## LaYAg (I4mm)
r²SCAN results
EFG V_zz (Ag): -4.86 ×10²¹ V/m²
silver electric field gradient (EFG) asymmetry parameter: 0.00

## Ac4SiS3 (I4/mmm)
r²SCAN+rVV10 results
EFG V_zz (Si): -0.89 ×10²¹ V/m²
silicon electric field gradient (EFG) asymmetry parameter: 0.00